Computed values

methylated amorphous SiO2 (a model of SiOCH), with 2.8 Si-CH3 and 1.4 OH per nm², reaction OH* + CF3COOH → O2CCF3* + H2O, 1.45 nm² cell, gas at 10 Pa by transition-state theory on ωB97M-V//r²SCAN+rVV10 (remark: r2SCAN+rVV10 missed its lab check on sticking probabilities; one patch of a glass that a learned potential made; the slab may have a lower form) => log₁₀ of the net reaction rate per surface site (s⁻¹) at 150 °C, side reactions ignored -4.3, log₁₀ of the net reaction rate per surface site (s⁻¹) at 250 °C, side reactions ignored -3.8, log₁₀ of the net reaction rate per surface site (s⁻¹) at 350 °C, side reactions ignored -3.3, log₁₀ of the net reaction rate per surface site (s⁻¹) at 450 °C, side reactions ignored -3.0
a-Si3N4 with 4.3 F/nm² and 4.3 NH/nm², reaction BuSH → SBu* + H* (by S-H scission, opening one of the surface's Si-N bonds; BuSH = butanethiol), A = 1.16 nm², P = 10 Pa by transition-state theory on rev-vdW-DF2//r²SCAN+rVV10 (remark: this method missed its lab check on sticking probabilities; its edge-sharing tetrahedra may be unusually reactive; one patch of a glass that a learned potential made; the product can fall back, so it assumes a further step that takes 1 s; the slab has a lower form) => log₁₀ of the net reaction rate per surface site (s⁻¹) at 150 °C, side reactions ignored -8.3, log₁₀ of the net reaction rate per surface site (s⁻¹) at 250 °C, side reactions ignored -9.2, log₁₀ of the net reaction rate per surface site (s⁻¹) at 350 °C, side reactions ignored -9.9, log₁₀ of the net reaction rate per surface site (s⁻¹) at 450 °C, side reactions ignored -10.3
bare copper(111), reaction HfCl4 → HfCl3* + Cl* at a full inhibitor layer of hexanethiol (bound by HexSH → C6H13S* + ½ H2; 6.1 per nm²), A = 1.48 nm², P = 10 Pa by transition-state theory on rev-vdW-DF2//r²SCAN+rVV10 (remark: not checked against measurements; a product has no bond to the surface, and might desorb; an inhibitor lifts off the surface, over an unknown barrier; from a constrained structure, not a true saddle; includes a rearrangement of the surface; the inhibitors move aside, over an unknown barrier; the product can fall back, so it assumes a further step that takes 1 s; the top may be a constrained point on the way into the layer; with estimated vibrations) => log₁₀ of the net reaction rate per surface site (s⁻¹) at 150 °C, side reactions ignored -21.6, log₁₀ of the net reaction rate per surface site (s⁻¹) at 250 °C, side reactions ignored -18.4, log₁₀ of the net reaction rate per surface site (s⁻¹) at 350 °C, side reactions ignored -17.3
bare ruthenium(0001), reaction MoO2Cl2 → MoO2Cl* + Cl* at a full inhibitor layer of pyridine (bound by pyridine → pyridine*; 2.5 per nm²), A = 1.57 nm², P = 10 Pa by transition-state theory on r²SCAN+rVV10 (remark: not checked against measurements; a lower path may exist; from a constrained structure, not a true saddle; the inhibitors move aside, over an unknown barrier; the top may be a constrained point on the way into the layer; with estimated vibrations) => log₁₀ of the net reaction rate per surface site (s⁻¹) at 250 °C, side reactions ignored -3.5, log₁₀ of the net reaction rate per surface site (s⁻¹) at 400 °C, side reactions ignored 0.2, log₁₀ of the net reaction rate per surface site (s⁻¹) at 550 °C, side reactions ignored 2.5
TiN(100) (clean surface), reaction [C4H9S]* + Hf(NMe2)4 → NMe2* + [C4H9S]Hf(NMe2)3 (Hf(NMe2)4 = tetrakis(dimethylamido)hafnium) at a full inhibitor layer of butanethiol (bound by BuSH → C4H9S* + ½ H2; 5.6 per nm²), less one molecule per cell,, A = 1.78 nm², P = 10 Pa by transition-state theory on r²SCAN+rVV10 (remark: not checked against measurements; from a constrained structure, not a true saddle; its electronic state is in doubt; the final products' energy is unknown; the reference layer relaxed to a lower form; with estimated vibrations) => log₁₀ of the net reaction rate per surface site (s⁻¹) at 150 °C, side reactions ignored -37.7, log₁₀ of the net reaction rate per surface site (s⁻¹) at 250 °C, side reactions ignored -31.9, log₁₀ of the net reaction rate per surface site (s⁻¹) at 350 °C, side reactions ignored -28.0
bare W(110), reaction HfCp(NMe2)3 → Hf(C5H5)(NMe2)2* + NMe2* (HfCp(NMe2)3 = (cyclopentadienyl)tris(dimethylamido)hafnium) at a full inhibitor layer of methanesulfonic acid (bound by MeSO3H → CH3SO3* + ½ H2; 6.1 per nm²), 1.48 nm² cell, gas at 10 Pa by transition-state theory on r²SCAN+rVV10 (remark: not checked against measurements; a surface atom is drawn up, over an unknown barrier; from a constrained structure, not a true saddle; its electronic state is in doubt; the final products' energy is unknown; with estimated vibrations) => log₁₀ of the net reaction rate per surface site (s⁻¹) at 150 °C, side reactions ignored -92.8, log₁₀ of the net reaction rate per surface site (s⁻¹) at 250 °C, side reactions ignored -76.4, log₁₀ of the net reaction rate per surface site (s⁻¹) at 350 °C, side reactions ignored -65.3
bare molybdenum(110), reaction MoO2Cl2 → MoO2Cl2* (between the inhibitors) at a full inhibitor layer of ethanethiol (bound by EtSH → C2H5S* + ½ H2; 5.9 per nm²), less one molecule per cell,, A = 1.54 nm², P = 10 Pa by transition-state theory on rev-vdW-DF2//r²SCAN+rVV10 (remark: not checked against measurements; from a constrained structure, not a true saddle; the adsorbed precursor is ionized, so this holds only at about one per cell; the top may be a constrained point on the way into the layer; with estimated vibrations) => log₁₀ of the net reaction rate per surface site (s⁻¹) at 250 °C, side reactions ignored 4.2, log₁₀ of the net reaction rate per surface site (s⁻¹) at 400 °C, side reactions ignored 4.0, log₁₀ of the net reaction rate per surface site (s⁻¹) at 550 °C, side reactions ignored 3.5
monoclinic ZrO2(-111), hydroxylated (4.5 bridging OH per nm²), reaction Hf(MeCp)2Me(OMe) → Hf(MeCp)2(OMe)* + Me* (Hf(MeCp)2Me(OMe) = methoxo(methyl)bis(methylcyclopentadienyl)hafnium), A = 1.33 nm², P = 10 Pa by transition-state theory on rev-vdW-DF2//r²SCAN+rVV10 (remark: this method missed its lab check on sticking probabilities; includes a rearrangement of the surface; the product can fall back, so it assumes a further step that takes 1 s; with estimated vibrations) => log₁₀ of the net reaction rate per surface site (s⁻¹) at 150 °C, side reactions ignored -4.8, log₁₀ of the net reaction rate per surface site (s⁻¹) at 250 °C, side reactions ignored -7.2, log₁₀ of the net reaction rate per surface site (s⁻¹) at 350 °C, side reactions ignored -8.8, log₁₀ of the net reaction rate per surface site (s⁻¹) at 450 °C, side reactions ignored -9.9
amorphous InGaZnO4 with 6.9 OH per nm², reaction O-H* + Ru(EtCp)2 → O-Ru(EtCp)* + EtCpH (Ru(EtCp)2 = bis(ethylcyclopentadienyl)ruthenium) at a full inhibitor layer of butanethiol (bound by BuSH + OH* → C4H9S* + H2O; 5.2 per nm²), less one molecule per cell,, 1.16 nm² cell, gas at 10 Pa by transition-state theory on r²SCAN+rVV10 (remark: not checked against measurements; a higher saddle may lie on the way; a lower path may exist; a spectator ligand has slipped on or left its metal; one patch of a glass that a learned potential made; the reference layer relaxed to a lower form; the slab has a lower form; with estimated vibrations) => log₁₀ of the net reaction rate per surface site (s⁻¹) at 150 °C, side reactions ignored -44.3, log₁₀ of the net reaction rate per surface site (s⁻¹) at 250 °C, side reactions ignored -36.1, log₁₀ of the net reaction rate per surface site (s⁻¹) at 350 °C, side reactions ignored -30.6
dimerized (100) face of Si0.5Ge0.5 (2×1 reconstruction, every dimer atom singly H-terminated), reaction Si-H* + SiH2Cl2 → Si-Cl* + SiH3Cl, A = 1.22 nm², P = 10 Pa by transition-state theory on r²SCAN+rVV10 (remark: this method missed its lab check on sticking probabilities; one random arrangement of the alloy; with estimated vibrations) => log₁₀ of the net reaction rate per surface site (s⁻¹) at 150 °C, side reactions ignored -14.1, log₁₀ of the net reaction rate per surface site (s⁻¹) at 250 °C, side reactions ignored -11.3, log₁₀ of the net reaction rate per surface site (s⁻¹) at 350 °C, side reactions ignored -9.4, log₁₀ of the net reaction rate per surface site (s⁻¹) at 450 °C, side reactions ignored -8.0
AlN(0001) with 0.75 ML NH2 + 0.25 ML NH3 on the surface Al atoms, reaction N-H* + HfCpCl3 → N-Hf(C5H5)Cl2* + HCl (HfCpCl3 = trichloro(cyclopentadienyl)hafnium), A = 1.00 nm², P = 10 Pa by transition-state theory on HSE06-D3(BJ)//r²SCAN+rVV10 (remark: r2SCAN+rVV10 missed its lab check on sticking probabilities; the adsorbed by-product has given its proton to another atom; the polar slab has an unscreened field) => log₁₀ of the net reaction rate per surface site (s⁻¹) at 150 °C, side reactions ignored -6.5, log₁₀ of the net reaction rate per surface site (s⁻¹) at 250 °C, side reactions ignored -5.9, log₁₀ of the net reaction rate per surface site (s⁻¹) at 350 °C, side reactions ignored -5.4, log₁₀ of the net reaction rate per surface site (s⁻¹) at 450 °C, side reactions ignored -5.1
NiAl(110) (clean surface), reaction Hf(NMe2)4 → Hf(NMe2)3* + NMe2* (Hf(NMe2)4 = tetrakis(dimethylamido)hafnium) at a full inhibitor layer of aniline (bound by aniline → C6H6N* + ½ H2; 4.3 per nm²), less one molecule per cell,, A = 0.92 nm², P = 10 Pa by transition-state theory on r²SCAN+rVV10 (remark: not checked against measurements; a structure isn't fully relaxed; a surface atom is drawn up, over an unknown barrier; crowded by its periodic images; from a constrained structure, not a true saddle; the final products' energy is unknown; with estimated vibrations) => log₁₀ of the net reaction rate per surface site (s⁻¹) at 150 °C, side reactions ignored -30.1, log₁₀ of the net reaction rate per surface site (s⁻¹) at 250 °C, side reactions ignored -25.7, log₁₀ of the net reaction rate per surface site (s⁻¹) at 350 °C, side reactions ignored -22.6
amorphous Al2O3 with 7.2 OH per nm², carrying the product of O-H* + RuO4 → O-RuO3(OH)*, reaction RuO3(OH)* + H2 → (RuO3(OH)·H2)* (with its H-H bond parted), A = 1.11 nm², P = 10 Pa by transition-state theory on r²SCAN+rVV10 (remark: not checked against measurements; one patch of a glass that a learned potential made; the slab has a lower form) => log₁₀ of the net reaction rate per surface site (s⁻¹) at 150 °C, side reactions ignored 2.0, log₁₀ of the net reaction rate per surface site (s⁻¹) at 250 °C, side reactions ignored 2.2, log₁₀ of the net reaction rate per surface site (s⁻¹) at 350 °C, side reactions ignored 2.3, log₁₀ of the net reaction rate per surface site (s⁻¹) at 450 °C, side reactions ignored 2.4
w-CoO(0001) with a bridging OH density of 5.7 × 10¹⁴ cm⁻² (Co native oxide model), reaction O-H* + Hf(NEtMe)4 → O-Hf(NEtMe)3* + HNEtMe (Hf(NEtMe)4 = tetrakis(ethylmethylamido)hafnium), A = 1.40 nm², P = 10 Pa by transition-state theory on optB88-vdW//r²SCAN+rVV10 (remark: r2SCAN+rVV10 missed its lab check on sticking probabilities; includes a rearrangement of the surface; this method nearly closes the oxide's gap) => log₁₀ of the net reaction rate per surface site (s⁻¹) at 150 °C, side reactions ignored 4.1, log₁₀ of the net reaction rate per surface site (s⁻¹) at 250 °C, side reactions ignored 4.1, log₁₀ of the net reaction rate per surface site (s⁻¹) at 350 °C, side reactions ignored 4.0, log₁₀ of the net reaction rate per surface site (s⁻¹) at 450 °C, side reactions ignored 4.0
non-crystalline HfO2 with 6.7 surface OH groups per square nanometer, reaction C6H13S* + H2O → HexSH + OH* at a full inhibitor layer of hexanethiol (bound by HexSH + OH* → C6H13S* + H2O; 4.2 per nm²), A = 1.19 nm², P = 10 Pa by transition-state theory on r²SCAN+rVV10 (remark: this method missed its lab check on layers' densities and losses; one patch of a glass that a learned potential made; the loss may only thin the layer) => log₁₀ of the net reaction rate per surface site (s⁻¹) at 150 °C, side reactions ignored -1.9, log₁₀ of the net reaction rate per surface site (s⁻¹) at 250 °C, side reactions ignored -1.3, log₁₀ of the net reaction rate per surface site (s⁻¹) at 350 °C, side reactions ignored -0.8, log₁₀ of the net reaction rate per surface site (s⁻¹) at 450 °C, side reactions ignored -0.5
non-crystalline Ta2O5 with 4.7 surface OH groups per square nanometer, reaction [C2H5O]* + HfCl4 → Cl* + [C2H5O]HfCl3 at a full inhibitor layer of ethanol (bound by EtOH + OH* → C2H5O* + H2O; 4.7 per nm²), A = 1.27 nm², P = 10 Pa by transition-state theory on rev-vdW-DF2//r²SCAN+rVV10 (remark: not checked against measurements; from a constrained structure, not a true saddle; in the adsorbed product the ligand only bridges to the surface; one patch of a glass that a learned potential made; the products lie above the transition state; the slab has a lower form; the top may be a constrained point on the way into the layer; with estimated vibrations) => log₁₀ of the net reaction rate per surface site (s⁻¹) at 150 °C, side reactions ignored -0.3, log₁₀ of the net reaction rate per surface site (s⁻¹) at 250 °C, side reactions ignored -0.3, log₁₀ of the net reaction rate per surface site (s⁻¹) at 350 °C, side reactions ignored -0.3
Cu2O(100) with 5.6 bridging OH per nm² (a model of copper's native oxide), reaction C4H12NOSi* + H2 → C4H13NOSi + H* at a full inhibitor layer of bis(dimethylamino)dimethylsilane (bound by SiMe2(NMe2)2 + H* → SiC4H12N* + C2H7N; 1.4 per nm²), 1.43 nm² cell, gas at 10 Pa by transition-state theory on r²SCAN+rVV10 (remark: this method missed its lab check on layers' densities and losses) => log₁₀ of the net reaction rate per surface site (s⁻¹) at 150 °C, side reactions ignored -7.9, log₁₀ of the net reaction rate per surface site (s⁻¹) at 250 °C, side reactions ignored -5.9, log₁₀ of the net reaction rate per surface site (s⁻¹) at 350 °C, side reactions ignored -4.6, log₁₀ of the net reaction rate per surface site (s⁻¹) at 450 °C, side reactions ignored -3.6
OH-terminated a-MoO3 (4.1 OH/nm²) as a model for molybdenum native oxide, reaction O-H* + Ru(dmpd)2 → O-Ru(dmpd)* + Hdmpd (Ru(dmpd)2 = bis(2,4-dimethylpentadienyl)ruthenium), A = 1.46 nm², P = 10 Pa by transition-state theory on r²SCAN+rVV10 (remark: this method missed its lab check on sticking probabilities; a structure isn't fully relaxed; an upper limit; from a constrained structure, not a true saddle; includes a surface proton's move; its electronic state is in doubt; one patch of a glass that a learned potential made; with estimated vibrations) => log₁₀ of the net reaction rate per surface site (s⁻¹) at 150 °C, side reactions ignored -6.4, log₁₀ of the net reaction rate per surface site (s⁻¹) at 250 °C, side reactions ignored -5.5, log₁₀ of the net reaction rate per surface site (s⁻¹) at 350 °C, side reactions ignored -5.4, log₁₀ of the net reaction rate per surface site (s⁻¹) at 450 °C, side reactions ignored -5.3
non-crystalline TiO2 with 4.1 surface OH groups per square nanometer, reaction O-[C3H9Si]* + Ti(NMe2)4 → O-Ti(NMe2)3* + [C3H9Si]NMe2 (Ti(NMe2)4 = tetrakis(dimethylamido)titanium) at a full inhibitor layer of (dimethylamino)trimethylsilane (bound by SiMe3(NMe2) + H* → SiC3H9* + C2H7N; 3.4 per nm²), less one molecule per cell,, A = 1.46 nm², P = 10 Pa by transition-state theory on rev-vdW-DF2//r²SCAN+rVV10 (remark: not checked against measurements; one patch of a glass that a learned potential made; with estimated vibrations) => log₁₀ of the net reaction rate per surface site (s⁻¹) at 150 °C, side reactions ignored -23.8, log₁₀ of the net reaction rate per surface site (s⁻¹) at 250 °C, side reactions ignored -20.1, log₁₀ of the net reaction rate per surface site (s⁻¹) at 350 °C, side reactions ignored -17.6